{"formula": "wurtzite BeO", "sg": "P63mc", "case": "Ge on Be's site, charge +2, no free-carrier scattering, 1e20 defects/cm³, averaged over directions", "xc": "PBEsol (partly with r2SCAN force constants) + T-matrix and Boltzmann transport", "remark": "the same calculation in r2SCAN missed its lab check on dopants that give free carriers; the defect's scattering is probably a little low", "drop in κ_lat at T = 300 K [%]": 57, "additional thermal resistivity at 300 K [m K/kW]": 3.6}
{"formula": "rutile SnO2", "case": "Y atom occupying a Sn lattice site, defect charge -1, conc. 1E20 cm-3, w/o free-carrier scattering, directional avg.", "xc": "r2SCAN + T-matrix and Boltzmann transport", "remark": "this method missed its lab check on dopants that give free carriers; the defect's scattering is probably a little low", "drop in κ_lat at T = 300 K [%]": 15, "additional thermal resistivity at 300 K [m K/kW]": 3.7}